With r2SCAN+rVV10, we obtain for the (COS)(CO2)7(011) surface (P2_1) a surface energy of 0.1 J/m².

Calculations on the (001) surface of Ti6Al2Ge4C3 (C2/c) with r²SCAN yield a surface energy of 1.5 J/m².

With r²SCAN, we obtain for the (201) surface of InGaN2 (P-4m2) (remark: may be polar) a surface energy of 1.8 J/m².

With r2SCAN+U, we obtain for the Ni8Cr2O11(110) surface (P-1) a surface energy of 1.6 J/m².

Calculations on the (114) surface of AcVO4 (I41/a) with r²SCAN (remark: perhaps lowered by a distortion) yield a surface energy of 0.8 J/m².

Calculations on the (011) facet of LaReO4(CO3) (P2_1/c) with r2SCAN+rVV10 yield a surface energy of 0.5 J/m².

Calculations on the TaW4GeB2(102) surface (I4/mcm) with r²SCAN yield a surface energy of 2.8 J/m².

Calculations on the α-PbTeO3(001) surface with r²SCAN yield a surface energy of 0.2 J/m².

Calculations on the Ti8Fe8Co15(111) surface (F-43m) with r²SCAN yield a surface energy of 2.5 J/m².

Calculations on the Ti6CN3(10-1) surface (P2_1/m) with r²SCAN yield a surface energy of 2.2 J/m².

With r²SCAN, we obtain for the Cs2CaSiO4(101) surface (Pca2_1) (remark: may be polar) a surface energy of 0.7 J/m².

Calculations on the SrPd2As2(112) surface (I4/mmm) with PBEsol yield a surface energy of 0.8 J/m².